Calculated properties

Within r²SCANh+SOC, CdZn3Hg2S5Se (Cm) (+3.6% biaxial strain parallel to (001), zero out-of-plane strain) is found to have a calculated smallest direct gap of 1.266 eV, an energy relative to the unstrained cell of 26.67 meV/atom and a mean in-plane stress, positive in tension of 4.818 GPa. WTi3N4 (Cmm2) was studied in r2SCAN, where its density of states within about 0.2 eV of the Fermi level equals 0.426 states/eV per atom. Within TPSS, HfCrSi2C4 (P3m1) is found to have a density of states within about 0.2 eV of the Fermi level of 0.144 states/eV per atom, a spin polarisation near the Fermi level of 8.00 % and a largest spin moment on one atom of 1.931 μB. Within SCAN, In4AlP3As2 (R3m) is found to have a calculated band gap of 0.69 eV. Within PBEsol, Sb2O3 (Fdd2) is found to have a density of 4.111 g/cm³, a mean distance to the nearest neighbour of 1.968 Å, a lattice constant a of 4.898 Å, a lattice constant b of 18.85 Å, a lattice constant c of 10.21 Å and a mean distance from the Sb site to its 3 nearest neighbours of 1.971 Å. In experiments on Sb2O3 (phase not stated), the density is 5.82 g/cm³. HgAsOSe (C2) was studied in PBEsol, where its volume equals 20.9 Å³/atom. Within MS-B86bl, tricopper silicide (Cu3Si) (I4/mmm) is found to have a density of states within about 0.2 eV of the Fermi level of 0.241 states/eV per atom and a mean Fermi velocity of 8.989 10⁵ m/s. CaNiRuSi2 (I-4m2) was studied in PBEsol, where its density of states within about 0.2 eV of the Fermi level equals 0.373 states/eV per atom, its shear modulus (Hill average) equals 79.55 GPa, its Young's modulus (Hill average) equals 197.6 GPa, its elastic constant C11 equals 227.5 GPa, its elastic constant C12 equals 97.13 GPa and its elastic constant C13 equals 77.28 GPa. Sr2ScAuO6 (Fm-3m) was studied in PBEsol, where its bulk modulus equals 157 GPa. Within PET-MAD-S 1.6 (machine-learned potential), Zr3Ta6B2C (C2/m) is found to have a highest zone-centre vibration of the computed cell of 730.6 cm⁻¹ and an energy of mixing from ZrTa2C and ZrTa2B in the Cmmm structure of -5.998 meV/atom. Within OFR2, CaAg3B (P-6m2) is found to have a density of states within about 0.2 eV of the Fermi level of 0.394 states/eV per atom. CaCdSe2 (P4/mmm) was studied in rev-vdW-DF2, where its density of states within about 0.2 eV of the Fermi level equals 0.174 states/eV per atom and its mean Fermi velocity equals 3.199 10⁵ m/s. lutetium niobate (LuNbO4) (Cmcm) was studied in r²SCAN+D3(BJ) (remark: without LO-TO splitting), where its highest zone-center phonon frequency equals 897 cm-1. Within LDA, TiAu2Al (Fm-3m) (at the lattice parameters of TiAu2In) is found to have a mean Fermi velocity of 3.995 10⁵ m/s. TiMo (Cmme) was studied in optPBE-vdW, where its volume equals 16.4 Å³/atom. ThOHI (R-3m) was studied in r²SCAN+D3(BJ), where its density equals 7.865 g/cm³, its mean distance to the nearest neighbour equals 2.534 Å, its lattice constant a equals 3.992 Å, its lattice constant c equals 34.50 Å and its mean distance from the I site to its 7 nearest neighbours equals 3.263 Å. In2GaAlP4 (P3m1) (P = 2 GPa) was studied in GFN1-xTB (tight binding) (remark: without LO-TO splitting), where its highest zone-center phonon frequency equals 397 cm-1. GaAl2N2P (Cm) (+2.4% biaxial strain parallel to (100), zero out-of-plane strain) was studied in r2SCAN, where its mean distance to the nearest neighbour equals 2.003 Å, its shortest distance from Ga to its first shell of neighbours equals 2.019 Å and its longest distance from Ga to its first shell of neighbours equals 2.068 Å. Within HSE06, Mg2Zn2SSe3 (P3m1) (-1% axial strain in the [11-20] direction) is found to have a calculated band gap of 2.67 eV. Na2InAlS4 (I-4) was studied in PBEsol+D3(BJ) (remark: doubtful: it relaxed to a cell whose proportions differ from the given one's by over 8%), where its mean electron effective mass equals 0.29 m_e. Sr3Bi2Se4Te2 (R-3m) was studied in HISS, where its calculated band gap equals 1.42 eV. Within r2SCAN, Sc2ZnGa (Fm-3m) is found to have a volume of 18.5 Å³/atom. Within PBEsol, MgNbNi2 (P4/mmm) (remark: without LO-TO splitting) is found to have a highest zone-center phonon frequency of 288 cm-1. Ge4F4IBr3 (Cm) was studied in rVV10, where its bulk modulus equals 17 GPa.